Calculated properties

clean (111) surface of iridium, intact adsorbed TaF5, θ = 0.98 nm⁻²; r2SCAN on r2SCAN+rVV10 geometries; work function with the adsorbate present: 6.24 eV
clean (111) surface of platinum, reacted SiH3(NiPr2) (split into C6H14NSi (on Pt) and 3 × H (on Pt)), θ = 0.94 nm⁻²; r2SCAN on r2SCAN+rVV10 geometries (remark: other products may be lower); work function with the adsorbate present: 4.47 eV
clean (111) surface of copper, reacted BiCl3 (split into Bi (on Cu) and 3 × Cl (on Cu)), θ = 1.14 nm⁻²; r2SCAN on r2SCAN+rVV10 geometries (remark: other products may be lower); work function with the adsorbate present: 4.92 eV
clean (0001) surface of ruthenium, intact adsorbed Hf(OiPr)4, θ = 0.63 nm⁻²; r2SCAN on r2SCAN+rVV10 geometries; work function with the adsorbate present: 3.70 eV